RuAl(110) + 12.0 O/nm² (adsorbed on the bare surface), in-plane supercell area: 1.00 nm2 by r2SCAN+rVV10 (remark: a rebuilt layer, which a real surface needn't reach; r2SCAN+rVV10's magnetism here may be an artefact; this method missed its lab check on level shifts) -> Φ(modified) − Φ(unmodified) 0.48 eV